Simulation summary

Crystal  System  Theory  Remark  Quadrupole coupling C_Q of ⁷¹Ga [MHz]
a-InGaZnO$_{4}$ cooled at a rate of 3 × 10¹² K/s  Ga atom (bonded to 4 O; 2.40 Å from the defect) at interstitial H (charge -1; as a hydroxyl; nearest metals Ga at 2.4 Å, Zn at 2.6 Å, Ga at 2.6 Å, In at 2.7 Å and In at 2.9 Å)  HSE06 on r2SCAN geometries  such values missed their lab check; a learned potential made the glass; metals trap two of the electrons, and in HSE06 such forms are almost never as stable as charge +1; includes a lasting rearrangement of the glass  -11.1